Simulation summary

amorphous InGaZnO4 of low density (5.24 g/cm³), O atom (bonded to 1 In, 1 Ga and 1 Zn; 3.82 Å from the defect) at interstitial H (charge -1; as H on metal; nearest metals Ga at 1.5 Å, Zn at 2.7 Å, Ga at 2.8 Å, Ga at 3.0 Å and In at 3.0 Å) by LAK on r2SCAN geometries (remark: such values missed their lab check; a learned potential made the glass; usually not the lowest form at this charge) -> quadrupole coupling C_Q of ¹⁷O 5.92 MHz